compound & system & functional & remark & result \\
\hline
cubic ZnS (F-43m) containing 1.6×10²¹ cm⁻³ substitutional Br on S sites (6.25% site fraction) & neutral dopants in a periodic supercell, undoped r2SCAN lattice parameters, without SOC & TASK on r2SCAN geometries & the same calculation in HSE06 missed its lab check & rise of the absorption edge (undoped host with as many electrons in rigid bands) 1.102 eV; optical effective mass (undoped host with as many electrons in rigid bands) 0.498 m_e; unscreened plasma energy (undoped host with as many electrons in rigid bands) 2.10 eV \\
Si-substituted GaAlAs2 (P-4m2, 6.25% of the As sublattice, dopant concentration 1.4×10²¹ cm⁻³) & periodically doped ordered alloy, neutral impurities, r2SCAN cell parameters from before doping, excluding SOC & LAK on r2SCAN geometries & the same calculation in HSE06 missed its lab check & rise of the absorption edge 0.201 eV; optical effective mass of the holes 0.518 m_e; unscreened plasma energy 1.91 eV \\
GaSb (F-43m) at 6.25% Be occupancy of the Ga site (1.1×10²¹ Be atoms per cm³) & periodically repeated neutral impurity, at the pure host's r2SCAN+rVV10 lattice constants, SOC not included & TASK on r2SCAN geometries & the same calculation in HSE06 missed its lab check & rise of the absorption edge (undoped host with as many holes in rigid bands) 0.732 eV; optical effective mass (undoped host with as many holes in rigid bands) 0.334 m_e; unscreened plasma energy (undoped host with as many holes in rigid bands) 2.13 eV \\
Sb-substituted InGaZnO4 (R3m, 25% of the Zn sublattice, 3.1×10²¹ cm⁻³) & layer-segregated Ga–Zn crystal, periodic neutral dopants, host r2SCAN lattice, Wyckoff site symmetry 1, SOC off & HSE06 on r2SCAN geometries & this method missed its lab check; the host is distorted throughout the cell; another form is close in energy, and other methods may prefer it & rise of the absorption edge (undoped host with as many electrons in rigid bands) 2.012 eV; optical effective mass (undoped host with as many electrons in rigid bands) 0.637 m_e; unscreened plasma energy (undoped host with as many electrons in rigid bands) 2.58 eV \\
InSb (F-43m) with Hg on 3.12% of the In sites (4.5×10²⁰ cm⁻³) & periodic array of neutral dopants, at the undoped r2SCAN+rVV10 lattice, no spin-orbit coupling & HSE06 on r2SCAN geometries & this method missed its lab check & rise of the absorption edge 0.334 eV; optical effective mass of the holes 0.366 m_e; unscreened plasma energy 1.30 eV \\
InSb (F-43m) with Se on 3.12% of the Sb sites (4.5×10²⁰ cm⁻³) & periodic array of neutral dopants, at the undoped r2SCAN+rVV10 lattice, no spin-orbit coupling & TASK on r2SCAN geometries & the same calculation in HSE06 missed its lab check; the sampled k-points may miss some valleys & rise of the absorption edge (undoped host with as many electrons in jellium) 1.076 eV; optical effective mass (undoped host with as many electrons in jellium) 0.191 m_e; unscreened plasma energy (undoped host with as many electrons in jellium) 1.80 eV \\